Relaxed structures from a DFT study of a free-standing (010) film of 6 cation layers cut from polar orthorhombic (Pca21) Hf0.5Zr0.5O2; polar axis c, Hf and Zr in alternate planes, 2×1 cell, bare, doped with 2 La for Hf and 1 O vacancy per 53 Å² cell

They can include metastable forms, forms that only their symmetry keeps from distorting, and reference structures, such as a clean host or a free molecule. Many lattices were held, and may come from another functional. Learned potentials proposed many of the starting structures, and made any amorphous part.

A film (10 Hf, 2 La, 47 O and 12 Zr atoms), relaxed in r2SCAN+rVV10:
71
Lattice="10.1229 0 0 -0.0189 5.2481 0 0 0 29" pbc="T T F"
O 2.21 4.437 7.015
O 5.075 4.362 7.037
O -0.004 1.365 7.208
O 7.293 1.433 7.342
Zr 3.559 3.449 7.978
Hf 6.307 0.017 8.277
Hf 1.234 0.302 8.305
Zr 8.82 2.207 8.387
O 2.396 1.923 8.887
O 7.583 3.865 9.132
O 0.068 3.879 9.154
O 5.103 1.135 9.501
O 5.024 3.729 9.494
O 2.605 4.519 9.585
O 7.641 1.133 9.836
O 0.04 1.273 9.854
Hf 6.326 2.598 10.582
Hf 1.394 2.849 10.571
Zr 8.877 4.927 10.661
Zr 4.172 5.108 10.871
O 8.192 3.138 11.57
O 3.184 3.17 11.617
O 0.548 4.411 11.677
O 5.837 4.278 11.767
O 5.519 1.566 12.165
O 0.708 1.867 12.348
O 8.286 0.543 12.441
O 3.06 0.577 12.364
Hf 1.303 0.098 13.339
Zr 8.997 2.38 13.278
Hf 6.449 0.073 13.423
Zr 3.8 2.364 13.354
O 5.129 3.748 14.28
O 2.562 3.936 14.327
O 7.664 3.916 14.342
O 0.084 3.752 14.376
O 5.139 1.144 14.704
O 0.1 1.161 14.742
O 2.578 1.306 14.713
O 7.666 1.343 14.716
Hf 6.366 2.71 15.66
Zr 3.794 4.977 15.716
Zr 8.964 4.994 15.657
Hf 1.37 2.698 15.769
O 5.612 4.455 16.64
O 3.221 3.173 16.658
O 0.624 4.456 16.735
O 8.079 3.382 16.801
O 8.332 0.719 17.32
O 3.015 0.638 17.361
O 5.751 1.89 17.408
O 0.619 1.903 17.508
Hf 6.592 5.219 18.203
Zr 3.933 2.176 18.426
Hf 1.243 0.123 18.465
Zr 8.847 2.433 18.454
O 2.554 3.833 19.167
O 5.034 0.496 19.317
O 7.329 3.76 19.444
O 10.04 3.923 19.455
O 7.62 1.213 19.613
O 2.566 1.232 19.819
O 0.012 1.225 19.923
Zr 1.352 2.782 20.405
O 4.662 2.928 20.472
Zr 6.486 2.223 20.927
La 3.902 4.984 21.158
La 8.555 4.98 21.262
O 6.228 0.474 21.854
O 1.855 3.812 21.937
O 7.993 2.93 21.985

A film (10 Hf, 2 La, 47 O and 12 Zr atoms), relaxed in r2SCAN+rVV10:
71
Lattice="10.1229 0 0 -0.0189 5.2481 0 0 0 29" pbc="T T F"
O 4.962 4.318 7.033
O 2.095 4.394 7.01
O 10.006 1.321 7.205
O 7.18 1.386 7.344
Zr 3.445 3.408 7.975
Hf 1.122 0.259 8.303
Hf 6.176 5.215 8.275
Zr 8.707 2.159 8.387
O 2.28 1.884 8.883
O 7.472 3.816 9.132
O 10.076 3.834 9.155
O 4.99 1.091 9.492
O 4.912 3.686 9.491
O 2.495 4.482 9.579
O 7.528 1.082 9.84
O 10.048 1.227 9.852
Hf 6.211 2.548 10.58
Hf 1.278 2.807 10.566
Zr 8.764 4.879 10.661
Zr 4.066 5.068 10.869
O 3.071 3.133 11.604
O 8.079 3.086 11.571
O 0.438 4.374 11.67
O 5.726 4.223 11.766
O 5.407 1.5 12.154
O 0.588 1.83 12.345
O 2.94 0.54 12.35
O 8.171 0.478 12.46
Hf 1.191 0.062 13.327
Zr 3.692 2.331 13.336
Zr 8.866 2.323 13.282
Hf 6.315 5.245 13.438
O 5.02 3.669 14.254
O 2.454 3.918 14.327
O 10.084 3.711 14.36
O 7.548 3.83 14.371
O 5.019 1.099 14.679
O 10.104 1.123 14.732
O 2.467 1.291 14.707
O 7.545 1.278 14.743
Zr 8.857 4.953 15.647
Hf 6.219 2.633 15.695
Hf 1.258 2.679 15.735
Zr 3.693 4.986 15.723
O 5.555 4.428 16.516
O 3.101 3.182 16.67
O 0.534 4.436 16.692
O 7.855 3.416 16.913
O 8.3 0.701 17.318
O 2.982 0.614 17.375
O 5.572 1.689 17.459
O 0.53 1.887 17.477
Hf 6.578 5.047 18.144
Hf 1.166 0.12 18.419
Zr 3.821 2.367 18.433
Zr 8.777 2.375 18.495
O 2.494 3.854 19.24
O 5.075 4.061 19.162
O 10.072 3.929 19.417
O 7.248 1.255 19.543
O 7.629 3.853 19.507
O 2.418 1.266 19.7
O 9.969 1.256 19.916
Zr 1.25 2.798 20.441
O 4.59 1.951 20.616
Zr 6.386 2.79 20.797
La 3.844 4.968 21.043
La 8.405 0.095 21.345
O 6.097 4.551 21.745
O 1.877 3.827 21.934
O 7.862 2.161 21.99

A film (10 Hf, 2 La, 47 O and 12 Zr atoms), relaxed in r2SCAN+rVV10:
71
Lattice="10.1229 0 0 -0.0189 5.2481 0 0 0 29" pbc="T T F"
O 2.185 4.438 7.005
O 5.048 4.35 7.02
O 10.095 1.363 7.193
O 7.268 1.426 7.319
Zr 3.531 3.447 7.968
Hf 6.28 0.012 8.256
Hf 1.208 0.302 8.294
Zr 8.791 2.203 8.367
O 2.368 1.923 8.877
O 0.04 3.878 9.14
O 7.554 3.859 9.11
O 5.074 1.131 9.478
O 4.996 3.73 9.481
O 2.577 4.52 9.576
O 7.613 1.126 9.812
O 0.011 1.274 9.843
Hf 6.297 2.589 10.561
Hf 1.363 2.849 10.561
Zr 8.851 4.922 10.639
Zr 4.145 5.109 10.86
O 8.163 3.137 11.551
O 3.156 3.164 11.602
O 0.522 4.415 11.663
O 5.791 4.251 11.763
O 5.485 1.547 12.133
O 0.683 1.869 12.346
O 8.246 0.548 12.408
O 3.031 0.571 12.361
Hf 1.268 0.093 13.334
Zr 3.776 2.356 13.334
Zr 8.958 2.37 13.267
Hf 6.434 0.048 13.398
O 5.105 3.72 14.295
O 0.043 3.767 14.345
O 2.545 3.932 14.311
O 7.644 3.901 14.308
O 5.118 1.119 14.654
O 0.055 1.152 14.727
O 2.561 1.302 14.73
O 7.643 1.296 14.707
Hf 1.298 2.707 15.707
Hf 6.37 2.674 15.652
Zr 3.815 4.986 15.68
Zr 8.91 4.98 15.696
O 5.671 4.427 16.648
O 3.133 3.203 16.663
O 8.2 3.198 16.65
O 0.633 4.466 16.693
O 5.687 1.793 17.314
O 3.118 0.565 17.397
O 8.216 0.575 17.434
O 0.647 1.844 17.449
Hf 6.382 5.245 18.337
Hf 1.335 0.083 18.417
Zr 3.837 2.333 18.366
Zr 8.831 2.353 18.386
O 5.063 3.752 19.344
O 7.597 3.825 19.296
O 10.106 3.84 19.286
O 2.544 3.911 19.446
O 5.14 1.05 19.544
O 0.053 1.156 19.822
O 2.609 1.309 19.817
O 7.619 1.36 19.892
Zr 1.223 2.736 20.434
Zr 6.165 2.653 20.633
La 8.762 4.896 21.092
La 4.121 5.206 21.235
O 6.536 4.325 21.719
O 4.716 2.046 21.884
O 0.48 3.591 21.995

A film (10 Hf, 2 La, 47 O and 12 Zr atoms), relaxed in r2SCAN+rVV10:
71
Lattice="10.1229 0 0 -0.0189 5.2481 0 0 0 29.5" pbc="T T F"
O 4.988 4.506 7.005
O 2.144 4.591 7.024
O 10.055 1.542 7.204
O 7.221 1.6 7.301
Zr 3.504 3.618 7.986
Hf 6.228 0.18 8.228
Hf 1.161 0.464 8.293
Zr 8.724 2.37 8.369
O 2.329 2.084 8.86
O 7.536 4.05 8.987
O 0.021 4.055 9.174
O 5.007 1.267 9.483
O 4.982 3.889 9.488
O 2.534 4.687 9.621
O 7.539 1.256 9.788
O 10.091 1.421 9.843
Hf 1.378 2.992 10.52
Hf 6.217 2.693 10.59
Zr 8.788 5.086 10.59
Zr 4.152 5.233 10.923
O 8.145 3.268 11.32
O 3.159 3.25 11.596
O 5.734 4.298 11.831
O 0.329 4.378 11.829
O 5.434 1.584 12.123
O 0.814 1.911 12.231
O 8.201 0.761 12.444
O 3.035 0.621 12.461
Zr 9.13 2.701 13.031
Hf 6.504 0.105 13.448
Hf 1.215 0.21 13.374
Zr 3.734 2.435 13.366
O 7.446 3.534 13.888
O 2.474 3.957 14.325
O 10.027 1.392 14.52
O 5.041 3.843 14.461
O 10.091 4.032 14.498
O 5.06 1.22 14.642
O 2.486 1.346 14.817
O 7.467 0.909 15.126
Hf 6.459 2.717 15.595
Hf 1.15 2.752 15.713
Zr 3.798 5.067 15.675
Zr 9.112 0.036 16.061
O 8.086 3.429 16.399
O 2.834 3.526 16.836
O 0.405 1.34 16.984
O 5.374 4.244 17.022
O 0.317 3.969 17.141
O 3.438 0.913 17.419
O 5.996 1.843 17.452
O 8.172 0.361 17.875
Zr 4.191 2.678 18.163
La 8.891 2.639 18.461
Zr 6.279 0.158 18.639
La 1.67 5.127 18.597
O 4.952 4.025 19.628
O 0.103 1.121 19.734
O 5.012 1.426 19.761
O 2.618 3.106 19.767
O 7.459 4.051 19.97
O 7.541 1.343 20.371
O 0.02 3.7 20.439
Hf 6.152 2.76 20.759
Zr 9.054 0.07 20.934
O 2.488 0.607 20.967
Hf 1.178 2.158 21.285
Zr 3.488 4.217 21.371
O 9.917 1.119 22.322
O 5.22 3.555 22.254
O 2.242 3.279 22.495

A film (10 Hf, 2 La, 47 O and 12 Zr atoms), relaxed in r2SCAN+rVV10:
71
Lattice="10.1229 0 0 -0.0189 5.2481 0 0 0 29.4" pbc="T T F"
O 4.922 4.474 6.983
O 2.067 4.572 6.98
O 9.983 1.509 7.157
O 7.153 1.559 7.266
Zr 3.412 3.589 7.951
Hf 6.156 0.152 8.204
Hf 1.089 0.442 8.261
Zr 8.666 2.338 8.324
O 2.245 2.065 8.846
O 7.432 3.997 9.032
O 10.043 4.022 9.106
O 4.945 1.266 9.433
O 4.887 3.875 9.459
O 2.458 4.667 9.559
O 7.479 1.246 9.758
O 10.009 1.407 9.803
Hf 6.175 2.711 10.529
Hf 1.245 2.982 10.517
Zr 8.717 5.049 10.576
Zr 4.048 5.243 10.846
O 8.073 3.259 11.428
O 3.041 3.285 11.569
O 0.36 4.533 11.648
O 5.653 4.335 11.774
O 5.349 1.638 12.071
O 0.606 2.017 12.287
O 2.907 0.679 12.351
O 8.089 0.715 12.372
Zr 8.846 2.509 13.205
Hf 1.125 0.191 13.279
Zr 3.647 2.453 13.292
Hf 6.363 0.144 13.379
O 7.425 3.791 14.052
O 2.382 4.01 14.288
O 4.931 3.858 14.361
O 10.02 1.28 14.54
O 9.982 3.951 14.457
O 4.977 1.201 14.558
O 2.431 1.394 14.738
O 7.541 1.281 14.853
Hf 6.315 2.809 15.555
Zr 3.661 5.094 15.615
Hf 1.086 2.751 15.652
Zr 9.02 0.087 16.037
O 7.638 3.764 16.747
O 2.685 3.503 16.804
O 5.119 4.138 16.901
O 0.328 1.377 16.973
O 0.136 4.008 17.046
O 5.659 1.616 17.079
O 3.221 0.869 17.386
O 8.058 0.766 17.753
Zr 4.105 2.595 18.091
Zr 6.258 0.013 18.283
La 8.994 2.683 18.556
La 1.589 5.06 18.578
O 4.961 3.971 19.466
O 5.329 1.398 19.555
O 2.623 3.058 19.689
O 0.086 1.053 19.793
O 7.499 4.213 19.825
O 0.058 3.655 20.543
Hf 6.29 2.806 20.661
O 2.621 0.603 20.81
O 7.789 1.569 20.912
Zr 9.117 0.07 21.13
Zr 3.592 4.206 21.24
Hf 1.293 2.121 21.278
O 5.331 3.625 22.118
O 0.103 0.988 22.417
O 2.403 3.256 22.42

A film (10 Hf, 2 La, 47 O and 12 Zr atoms), relaxed in r2SCAN+rVV10:
71
Lattice="10.1229 0 0 -0.0189 5.2481 0 0 0 29.4" pbc="T T F"
O 4.947 4.38 6.996
O 2.089 4.48 6.979
O 9.989 1.399 7.157
O 7.159 1.465 7.282
Zr 3.429 3.487 7.949
Hf 6.172 0.056 8.227
Hf 1.103 0.341 8.261
Zr 8.682 2.247 8.325
O 2.263 1.962 8.846
O 7.446 3.904 9.077
O 10.061 3.916 9.1
O 4.961 1.17 9.451
O 4.89 3.775 9.462
O 2.469 4.56 9.559
O 7.502 1.177 9.774
O 10.023 1.316 9.8
Hf 6.177 2.624 10.537
Hf 1.262 2.889 10.524
Zr 8.744 4.976 10.594
Zr 4.043 5.149 10.85
O 8.019 3.189 11.519
O 3.045 3.189 11.593
O 0.409 4.441 11.631
O 5.655 4.26 11.768
O 5.366 1.555 12.102
O 0.565 1.898 12.287
O 2.934 0.588 12.36
O 8.166 0.556 12.357
Zr 8.852 2.467 13.204
Hf 1.143 0.154 13.284
Zr 3.724 2.398 13.311
Hf 6.359 0.071 13.386
O 5.043 3.711 14.329
O 10.054 3.85 14.32
O 2.43 3.958 14.313
O 7.477 1.52 14.469
O 7.545 4.045 14.463
O 5.047 1.094 14.7
O 10.04 1.222 14.665
O 2.43 1.402 14.667
Hf 1.115 2.752 15.635
Zr 3.74 4.993 15.566
Zr 8.734 5.187 15.741
Hf 6.39 2.624 15.897
O 7.859 1.255 16.927
O 2.5 3.662 16.919
O 4.993 4.051 16.875
O 0.108 4.285 16.879
O 7.613 3.845 17.022
O 3.145 0.933 17.139
O 0.556 1.625 17.29
O 5.483 1.74 17.492
Zr 1.612 0.053 18.14
Zr 3.817 2.641 18.208
La 9.023 2.735 18.507
La 6.313 5.152 18.55
O 2.404 1.662 19.45
O 2.924 4.223 19.443
O 0.308 4.458 19.728
O 7.804 1.219 19.782
O 5.207 3.301 19.772
O 7.807 3.832 20.509
Hf 1.522 3.057 20.599
O 5.214 0.837 20.733
O 0.046 1.795 20.922
Zr 8.864 0.26 21.151
Hf 6.546 2.334 21.253
Zr 4.247 4.433 21.257
O 2.489 3.822 22.08
O 7.715 1.163 22.401
O 5.471 3.478 22.421

A film (10 Hf, 2 La, 47 O and 12 Zr atoms), relaxed in r2SCAN+rVV10:
71
Lattice="10.1229 0 0 -0.0189 5.2481 0 0 0 29.6" pbc="T T F"
O 4.96 4.35 6.99
O 2.106 4.454 6.98
O 9.997 1.383 7.162
O 7.175 1.442 7.278
Zr 3.453 3.477 7.955
Hf 6.175 0.045 8.222
Hf 1.114 0.316 8.251
Zr 8.682 2.214 8.338
O 2.275 1.944 8.817
O 7.456 3.88 9.013
O 10.081 3.891 9.105
O 4.954 1.167 9.44
O 4.902 3.782 9.476
O 2.481 4.553 9.579
O 7.487 1.125 9.781
O 10.037 1.27 9.801
Hf 6.178 2.615 10.542
Hf 1.313 2.86 10.481
Zr 8.742 4.926 10.563
Zr 4.098 5.143 10.893
O 8.085 3.095 11.367
O 3.083 3.146 11.576
O 0.361 4.284 11.704
O 5.8 4.316 11.738
O 5.3 1.548 12.07
O 0.702 1.785 12.22
O 8.276 0.423 12.417
O 2.974 0.487 12.452
Zr 9.027 2.492 13.038
Hf 1.116 0.076 13.313
Zr 3.656 2.358 13.326
Hf 6.436 0.214 13.388
O 7.267 2.072 13.953
O 4.961 3.812 14.204
O 2.34 3.859 14.318
O 9.914 3.863 14.39
O 10.001 1.231 14.575
O 2.395 1.306 14.738
O 5.055 1.209 14.766
O 7.311 4.556 14.997
Zr 3.737 4.969 15.511
Hf 1.032 2.707 15.656
Hf 6.343 2.741 15.713
Zr 8.903 0.087 16.033
O 8.089 1.938 16.432
O 5.066 4.074 16.813
O 2.577 3.586 16.882
O 0.223 4.148 16.935
O 3.296 0.852 17.199
O 0.489 1.437 17.238
O 5.702 1.85 17.528
O 7.888 4.566 17.632
Zr 3.9 2.602 18.17
Zr 1.67 5.231 18.167
La 8.923 2.743 18.558
La 6.048 5.155 18.753
O 2.452 1.615 19.394
O 2.986 4.168 19.459
O 0.342 4.393 19.722
O 7.691 1.181 19.842
O 5.173 3.131 19.942
Hf 1.542 2.974 20.553
O 0.036 1.73 20.743
O 7.786 3.757 20.651
O 5.202 0.691 21.032
Zr 8.869 0.194 21.106
Hf 6.57 2.228 21.417
Zr 4.245 4.257 21.458
O 2.434 3.659 22.123
O 7.852 1.094 22.468
O 5.469 3.328 22.62

A film (10 Hf, 2 La, 47 O and 12 Zr atoms), relaxed in r2SCAN+rVV10:
71
Lattice="10.1229 0 0 -0.0189 5.2481 0 0 0 29.4" pbc="T T F"
O 4.945 4.369 6.995
O 2.083 4.463 6.98
O 9.996 1.394 7.159
O 7.166 1.451 7.284
Zr 3.427 3.473 7.948
Hf 6.174 0.043 8.224
Hf 1.104 0.33 8.266
Zr 8.687 2.233 8.329
O 2.263 1.951 8.859
O 7.448 3.891 9.084
O 10.058 3.907 9.108
O 4.965 1.163 9.44
O 4.893 3.767 9.461
O 2.472 4.55 9.549
O 7.504 1.162 9.778
O 10.02 1.304 9.802
Hf 6.185 2.616 10.531
Hf 1.256 2.881 10.534
Zr 8.744 4.961 10.605
Zr 4.037 5.145 10.84
O 8.025 3.182 11.534
O 3.023 3.227 11.608
O 0.41 4.454 11.628
O 5.625 4.232 11.785
O 5.374 1.544 12.084
O 2.916 0.644 12.307
O 0.548 1.902 12.291
O 8.121 0.567 12.369
Zr 8.832 2.402 13.226
Hf 1.186 0.14 13.275
Zr 3.73 2.412 13.309
Hf 6.317 0.058 13.384
O 5.049 3.704 14.349
O 10.078 3.823 14.306
O 2.49 4.02 14.354
O 7.54 3.955 14.382
O 4.991 1.082 14.606
O 10.049 1.161 14.626
O 7.494 1.401 14.617
O 2.46 1.423 14.67
Hf 1.207 2.761 15.596
Zr 8.759 5.072 15.631
Hf 6.24 2.682 15.779
Zr 3.752 5.045 15.776
O -0.013 4.103 16.885
O 5.11 4.067 16.899
O 2.451 3.622 16.967
O 7.678 3.586 17.009
O 8.202 1.004 17.138
O 0.555 1.56 17.136
O 5.478 1.503 17.187
O 2.929 0.751 17.309
Zr 9.153 2.513 18.166
Zr 1.263 5.191 18.207
La 6.624 0.027 18.535
La 3.891 2.497 18.517
O 0.509 3.528 19.352
O 10.017 0.977 19.502
O 7.722 2.008 19.712
O 5.1 4.033 19.799
O 2.485 0.785 19.895
O 5.138 1.416 20.497
Hf 1.284 2.202 20.673
O 7.715 4.427 20.733
O 2.741 3.471 21.029
Zr 8.656 0.847 21.249
Hf 6.362 2.936 21.249
Zr 4.065 5.009 21.178
O 0.243 1.487 22.128
O 7.422 1.783 22.411
O 5.233 4.103 22.42

A film (10 Hf, 2 La, 47 O and 12 Zr atoms), relaxed in r2SCAN+rVV10:
71
Lattice="10.1229 0 0 -0.0189 5.2481 0 0 0 29.3" pbc="T T F"
O 5.175 4.422 7.028
O 2.309 4.489 6.991
O 0.078 1.408 7.187
O 7.378 1.5 7.329
Zr 3.659 3.51 7.967
Hf 6.398 0.082 8.27
Hf 1.324 0.347 8.279
Zr 8.911 2.268 8.364
O 2.487 1.976 8.857
O 0.162 3.924 9.127
O 7.678 3.934 9.14
O 5.192 1.201 9.483
O 5.122 3.8 9.493
O 2.695 4.571 9.559
O 7.733 1.214 9.824
O 0.13 1.322 9.832
Hf 1.49 2.895 10.53
Hf 6.404 2.656 10.583
Zr 8.954 4.996 10.646
Zr 4.262 5.183 10.874
O 8.215 3.223 11.618
O 3.246 3.28 11.616
O 0.607 4.437 11.649
O 5.864 4.289 11.828
O 5.579 1.595 12.138
O 3.061 0.709 12.23
O 0.765 1.933 12.32
O 8.362 0.57 12.413
Hf 1.366 0.128 13.288
Zr 3.924 2.456 13.3
Zr 9.145 2.497 13.258
Hf 6.585 0.09 13.442
O 5.138 3.873 14.349
O 2.642 4.034 14.312
O 0.031 3.96 14.398
O 5.192 1.092 14.618
O 0.164 1.188 14.641
O 2.737 1.317 14.608
O 7.806 1.547 14.613
O 7.641 4.202 14.781
Zr 3.861 5.133 15.636
Zr 8.992 0.109 15.758
La 1.459 2.706 15.94
La 6.286 2.621 16.037
O 3.852 3.25 16.747
O 9.968 4.063 17.205
O 2.518 0.646 17.287
O 7.724 1.007 17.307
O 0.059 1.388 17.282
O 5.09 0.773 17.404
O 7.326 3.738 17.848
Zr 8.885 2.526 18.393
Zr 3.725 2.064 18.466
Hf 0.919 5.193 18.579
Hf 6.473 0.061 18.768
O 2.322 3.593 19.073
O 4.971 3.67 19.312
O 9.836 1.116 19.711
O 7.443 1.676 19.751
O 9.924 3.744 19.81
O 2.31 1.077 19.924
O 4.914 1.113 20.066
O 7.258 4.398 20.602
Zr 3.556 4.657 20.634
Hf 1.039 2.513 20.847
Hf 6.075 2.771 21.018
Zr 8.487 0.708 21.355
O 2.035 3.959 21.69
O 4.738 3.84 21.955
O 10.064 1.606 22.192
O 7.141 1.712 22.309

A film (10 Hf, 2 La, 47 O and 12 Zr atoms), relaxed in r2SCAN+rVV10:
71
Lattice="10.1229 0 0 -0.0189 5.2481 0 0 0 29.2" pbc="T T F"
O 5.112 4.121 6.981
O 2.333 4.29 7.047
O 9.989 1.116 7.107
O 7.274 1.424 7.105
Hf 6.247 0.067 8.064
Zr 3.663 3.304 8.086
Hf 1.193 0.139 8.159
Zr 8.745 2.128 8.223
O 2.225 1.841 8.578
O 7.494 3.837 8.896
O 10.102 3.784 9.021
O 5.018 1.456 9.071
O 5.033 4.118 9.509
O 7.518 1.078 9.665
O 2.51 4.422 9.695
O 10.094 1.181 9.768
Hf 1.336 2.668 10.357
Hf 6.227 2.688 10.417
Zr 8.774 4.857 10.478
Zr 4.09 0.187 10.753
O 3.235 2.11 10.956
O 7.986 3.151 11.304
O 0.365 4.152 11.67
O 5.547 1.391 11.907
O 5.519 4.062 11.935
O 1.031 1.676 12.194
O 8.17 0.416 12.343
O 3.122 4.952 12.517
La 9.095 2.488 13.205
La 3.71 2.603 13.153
Zr 1.265 5.23 13.209
Zr 6.403 0.076 13.341
O 1.151 3.453 14.352
O 7.635 4.034 14.526
O 5.016 4.036 14.622
O 0.043 0.796 14.677
O 5.193 1.352 14.661
O 2.61 1.012 14.816
O 7.619 1.381 14.972
Hf 6.3 2.839 15.754
Hf 1.515 2.322 15.922
Zr 8.743 5.204 15.949
Zr 4.158 0.122 16.024
O 3.097 3.421 16.633
O 7.911 3.381 16.911
O 5.664 4.469 17.044
O 0.19 1.371 17.144
O 0.288 3.977 17.092
O 5.279 1.706 17.328
O 2.707 0.903 17.487
O 7.993 0.693 17.662
Zr 9.057 2.572 18.273
Zr 3.69 2.483 18.514
Hf 1.01 5.241 18.527
Hf 6.301 0.33 18.704
O 2.418 3.93 19.287
O 4.912 4.025 19.411
O 9.986 1.224 19.666
O 7.506 2.065 19.66
O 9.969 3.854 19.706
O 4.98 1.424 20.001
O 2.423 1.411 20.053
O 7.269 4.693 20.381
Zr 3.555 4.983 20.822
Hf 1.072 2.744 20.888
Hf 6.112 3.071 20.96
Zr 8.472 0.988 21.211
O 2.044 4.183 21.818
O 4.871 4.174 22.022
O 7.112 1.931 22.219
O 9.997 1.866 22.151

A film (10 Hf, 2 La, 47 O and 12 Zr atoms), relaxed in r2SCAN+rVV10:
71
Lattice="10.1229 0 0 -0.0189 5.2481 0 0 0 29.1" pbc="T T F"
O 5.076 4.409 7.016
O 2.21 4.521 7.015
O 0 1.449 7.207
O 7.302 1.497 7.323
Zr 3.553 3.524 7.979
Hf 6.3 0.084 8.249
Hf 1.234 0.383 8.307
Zr 8.814 2.278 8.38
O 2.384 2.007 8.893
O 7.574 3.931 9.12
O 0.065 3.955 9.165
O 5.087 1.226 9.441
O 5.014 3.833 9.481
O 2.591 4.605 9.586
O 7.631 1.199 9.823
O 0.034 1.35 9.861
Hf 6.309 2.668 10.542
Hf 1.379 2.932 10.578
Zr 8.877 5.004 10.656
Zr 4.161 5.214 10.863
O 8.159 3.218 11.584
O 3.173 3.251 11.591
O 0.532 4.483 11.715
O 5.772 4.289 11.778
O 5.481 1.58 12.072
O 8.307 0.603 12.422
O 3.028 0.653 12.356
O 0.677 1.959 12.376
Zr 3.832 2.487 13.312
Zr 8.992 2.511 13.297
Hf 6.467 0.114 13.368
Hf 1.278 0.206 13.37
O 5.124 3.843 14.336
O 2.507 3.985 14.333
O 7.597 3.933 14.381
O 0.063 3.928 14.48
O 5.21 1.288 14.595
O 2.591 1.469 14.649
O 7.624 1.452 14.552
O 0.15 1.334 14.856
Zr 6.369 2.706 15.636
Zr 1.4 2.818 15.651
La 3.896 5.203 15.966
La 8.764 5.198 15.987
O 8.094 2.444 16.883
O 3.103 3.214 16.884
O 6.073 4.342 16.894
O 0.371 3.83 17.405
O 2.201 0.931 17.523
O 5.218 1.482 17.539
O 8.231 4.982 18.248
Zr 3.572 2.233 18.579
Hf 6.227 0.031 18.7
Zr 8.674 3.042 18.667
Hf 1.067 5.164 18.82
O 10.006 1.536 19.366
O 4.865 3.774 19.397
O 7.361 1.679 19.527
O 2.346 3.704 19.51
O 2.341 1.1 20.203
O 4.897 1.093 20.172
O 9.962 4.107 20.254
O 7.292 4.144 20.357
Zr 8.612 0.546 20.897
Hf 1.084 2.596 21.021
Hf 6.111 2.589 21.038
Zr 3.623 4.68 20.983
O 10.037 1.381 21.995
O 7.245 1.38 22.067
O 2.185 3.818 22.068
O 4.947 3.777 22.085

A film (10 Hf, 2 La, 47 O and 12 Zr atoms), relaxed in r2SCAN+rVV10:
71
Lattice="10.1229 0 0 -0.0189 5.2481 0 0 0 29.2" pbc="T T F"
O 9.985 1.119 7.019
O 5.076 4.11 6.976
O 2.278 4.216 7
O 7.229 1.387 7.085
Hf 1.145 0.096 8.101
Hf 6.184 0.065 8.077
Zr 3.614 3.269 8.059
Zr 8.731 2.096 8.16
O 2.225 1.759 8.621
O 7.44 3.828 8.924
O 10.063 3.731 8.982
O 4.964 1.475 9.081
O 4.942 4.111 9.485
O 7.474 1.077 9.645
O 10.033 1.114 9.615
O 2.44 4.349 9.656
Hf 6.218 2.702 10.343
Hf 1.254 2.613 10.355
Zr 8.761 4.872 10.495
Zr 3.964 0.147 10.775
O 3.073 2.031 11.142
O 8.009 3.069 11.306
O 0.304 4.023 11.693
O 5.492 4.138 11.838
O 5.407 1.474 11.882
O 0.5 1.472 11.993
O 8.141 0.333 12.293
O 2.944 4.613 12.404
Zr 9.092 2.483 12.944
Zr 4.042 2.756 12.957
Hf 1.174 0.011 13.228
Hf 6.382 0.232 13.339
O 2.396 1.967 13.725
O 7.336 2.127 13.904
O 9.955 3.881 14.325
O 4.942 4.061 14.361
O 9.972 1.203 14.523
O 4.888 1.329 14.507
O 7.344 4.847 15.041
O 2.17 4.91 15.08
La 1.568 2.594 15.697
Zr 3.962 5.218 15.821
Zr 9.116 0.009 15.894
La 6.365 2.717 15.858
O 3.996 3.366 16.752
O 0.212 1.337 17.19
O 7.884 1.284 17.187
O 0.197 4.036 17.179
O 2.727 0.937 17.401
O 5.276 0.923 17.383
O 7.675 3.981 17.662
Zr 9.12 2.625 18.292
Zr 3.93 2.238 18.511
Hf 1.182 0.055 18.567
Hf 6.703 0.201 18.682
O 2.597 3.781 19.148
O 5.246 3.854 19.255
O 10.102 1.294 19.645
O 7.683 1.811 19.657
O 0.029 3.905 19.789
O 2.543 1.235 19.985
O 5.158 1.28 20.047
O 7.51 4.54 20.5
Zr 3.797 4.827 20.666
Hf 1.275 2.689 20.847
Hf 6.334 2.918 20.951
Zr 8.743 0.837 21.267
O 2.288 4.106 21.73
O 5.014 3.97 21.927
O 0.174 1.725 22.149
O 7.405 1.845 22.224
